First-principles data

BiSc2Y2P (I4mm, no. 107) was studied in DFT (r2SCAN), where its bulk elastic modulus equals 75 GPa.
WCsOBr4 (C2, no. 5) was studied in r²SCAN+U+rVV10, where its O-site V_zz equals -0.40 ×10²¹ V/m², its oxygen electric field gradient (EFG) asymmetry parameter equals 0.13, its absolute value of the nuclear quadrupole coupling constant of oxygen equals 0.251 MHz and its highest O NQR frequency equals 0.075 MHz.
ordered V2Ga2.5Al0.5 (P4/m, no. 83) was studied in DFT (r2SCAN), where its resistivity–mean free path product along the worst axis equals 25.5 ×10⁻¹⁶ Ω m².
Within DFT (r2SCAN), Pd2ThSi2 (I4/mmm, no. 139) is found to have a n(Th 6d) per atom summed over filled states of 2.8, a DOS-weighted average of E − E_F over occupied Th 6d states of -2.84 eV, a n(Th 5f) per atom summed over filled states of 0.5, a DOS-weighted average of E − E_F over occupied Th 5f states of -2.18 eV, a n(Pd 4d) per atom summed over filled states of 9.2 and a DOS-weighted average of E − E_F over occupied Pd 4d states of -3.84 eV.
Within DFT (r2SCAN), the Mössbauer signal from 193Ir nuclei in AlZn3Ir2Ca2 (Cm, no. 8) is found to have a ⟨δ⟩ relative to Ir metal of 1.15 mm/s.
Within DFT (r2SCAN), ThCrS3 (Pnma, no. 62) is found to have a stiffness coefficient c44 of 36.5 GPa, a stiffness coefficient c55 of 51.5 GPa and a stiffness coefficient c66 of 49.7 GPa.
Within hybrid DFT (HSE06), Ca8Mn6Ti2O23 (Pmm2) is found to have a max. abs. magnetic moment per Mn atom (within atomic spheres) of 3.13 μ_B.
NiCaK2F6 (Fm-3m, no. 225) was studied in r²SCAN+U, where its K-site V_zz equals 0.00 ×10²¹ V/m², its Ca-site V_zz equals 0.00 ×10²¹ V/m², its Ni-site V_zz equals 0.00 ×10²¹ V/m², its F-site V_zz equals 5.04 ×10²¹ V/m² and its fluorine electric field gradient (EFG) asymmetry parameter equals 0.00.
Within DFT (r2SCAN), Ba8MgIn2 (C2/m) is found to have a n(Ba 5p) per atom summed over filled states of 6.0, a DOS-weighted average of E − E_F over occupied Ba 5p states of -14.55 eV, a n(In 5s) per atom summed over filled states of 1.7, a DOS-weighted average of E − E_F over occupied In 5s states of -4.85 eV, a n(In 5p) per atom summed over filled states of 3.7 and a DOS-weighted average of E − E_F over occupied In 5p states of -0.77 eV.
CuGeSe3 (C2/m) was studied in r²SCAN+rVV10, where its Drude plasma frequency equals 2.28 eV, its r.m.s. Fermi speed equals 3.29 ×10⁵ m/s, its product of electrical resistivity ρ and carrier mean free path λ equals 33.3 ×10⁻¹⁶ Ω m², its minimum plasma frequency equals 0.95 eV, its ħω_p (max) equals 2.88 eV and its best-axis ρλ equals 23.7 ×10⁻¹⁶ Ω m².
Within DFT (r2SCAN), Ni6La12Ca (Im-3, no. 204) is found to have a magnetization M of 0.09 μB/atom.
Hf2GeSb (R3m, no. 160) was studied in DFT (r2SCAN), where its R(450 nm) equals 44 %, its R(550 nm) equals 47 %, its R(633 nm) equals 46 % and its R(650 nm) equals 46 %.
EuBaI2F2 (P4mm, no. 99) was studied in r²SCAN+rVV10, where its mean Bader charge on barium atoms equals 1.59 e, its mean Bader charge on europium atoms equals 1.62 e, its mean Bader charge on iodine atoms equals -0.74 e and its mean Bader charge on fluorine atoms equals -0.86 e.
Ga3Ca (P63/mmc, no. 194) was studied in DFT (r2SCAN), where its Drude plasma frequency equals 5.79 eV, its r.m.s. Fermi speed equals 7.03 ×10⁵ m/s, its product of electrical resistivity ρ and carrier mean free path λ equals 11.3 ×10⁻¹⁶ Ω m², its minimum plasma frequency equals 4.83 eV, its ħω_p (max) equals 7.33 eV and its best-axis ρλ equals 7.63 ×10⁻¹⁶ Ω m².
Within DFT (r2SCAN), Ru5Ta2As (Pbam, no. 55) is found to have a Ru–As nearest-neighbor distance of 2.51 angstrom and a Ta–Ru nearest-neighbor distance of 2.66 angstrom.
CuEu2Ge4O12 (P-1, no. 2) was studied in r²SCAN+U, where its formation enthalpy equals -2.17 eV per atom.
V2AmEuO8 (I-4m2, no. 119) was studied in DFT (r2SCAN), where its calculated band gap equals 0.00 eV.
Within r²SCAN+rVV10, C10H16CuIN4Se2 (C2/c, no. 15) is found to have a mean Bader charge on nitrogen atoms of -1.32 e, a mean Bader charge on hydrogen atoms of 0.09 e, a mean Bader charge on copper atoms of 0.34 e, a mean Bader charge on carbon atoms of 0.45 e, a mean Bader charge on selenium atoms of -0.16 e and a mean Bader charge on iodine atoms of -0.61 e.
C2H10Cr2N2O7 (C2/c, no. 15) was studied in r²SCAN+U+rVV10, where its electron band mass equals 13.00 m0.
Within DFT (r2SCAN), CeLi2SbS4 (Imma, no. 74) is found to have an abs(m_spin) on Ce (SOC) of 0.98 μ_B and a spin contribution to the total magnetic moment with SOC of 0.99 μB per formula unit.
BeLi4H6 (Cc, no. 9) was studied in hybrid DFT (HSE06), where its calculated minimum direct band gap equals 5.89 eV and its calculated E_g (with SOC) equals 5.67 eV.
Within r²SCAN shifted to the HSE06 gap, RuMg2O4 (P4122, no. 91) is found to have an ordinary index n_o at 589 nm (E ⊥ c) of 1.79 and a refractive index along the c axis at 589 nm of 1.13.
GaIn8Ca2 (P4/mmm, no. 123) was studied in DFT (r2SCAN), where its spectral width of the hyperbolic regime equals 0.00 eV and its average interband dielectric loss factor ε″ over the 800–2500 nm band equals 70.
Within r²SCAN+U, TcPuBa2O6 (Fm-3m, no. 225) is found to have an abs(m_spin) on Pu (SOC) of 3.33 μ_B and an abs(m_spin) on Tc (SOC) of 1.64 μ_B.
Within hybrid DFT (HSE06), K3AuSe2 (R-3c) is found to have a calculated minimum direct band gap of 3.27 eV, a calculated E_g (with SOC) of 3.02 eV and a calculated smallest same-k valence-to-conduction gap with SOC of 3.12 eV.
barium hydride (P63/mmc, no. 194) was studied in DFT (r2SCAN), where its Pugh's ductility index (B/G) equals 1.61, its P-wave velocity V_P equals 3.69 km s⁻¹, its transverse sound velocity equals 2.15 km s⁻¹, its average speed of sound equals 2.38 km s⁻¹, its Debye temperature T_D equals 276 K and its minimum lattice thermal conductivity equals 0.67 W/(m K).
Within r²SCAN+rVV10, VKOCl4 (C2, no. 5) is found to have a n(Cl 3p) per atom summed over filled states of 5.4 and a mean energy of the filled chlorine 3p states measured from the valence band edge of -1.58 eV.
Within DFT (r2SCAN), WPt8 (I4/mmm) is found to have an interband ε_2 at 0.5 eV of 88, an interband ε_2 at 0.75 eV of 69, an interband ε_2 at 1 eV of 61, an interband ε_2 at 1.25 eV of 56, an interband ε_2 at 1.5 eV of 57 and an interband ε_2 at 2 eV of 38.
Al2MnTe4 (Fd-3m, no. 227) was studied in r²SCAN+rVV10, where its magnetization M equals 0.00 μB/atom.
Within DFT (r2SCAN), Sr3P2S8 (P-3m1, no. 164) is found to have an energy offset between the first and second valence bands of 0.28 eV.
Within r²SCAN+rVV10, CaScSb (P4/nmm) is found to have a stiffness coefficient c11 of 91.5 GPa, a stiffness coefficient c12 of 34.5 GPa, a stiffness coefficient c13 of 30.0 GPa, a stiffness coefficient c33 of 111 GPa, a stiffness coefficient c44 of 32.9 GPa and a stiffness coefficient c66 of 50.5 GPa.
Within r²SCAN+rVV10, potassium astatide (Fm-3m, no. 225) is found to have a shear modulus G of 6.3 GPa, a modulus of elasticity in tension of 16.3 GPa, a ν of 0.29, a density of 4.47 g/cm3, a bulk modulus under hydrostatic loading of 12.7 GPa and a universal anisotropy index A^U of 3.3.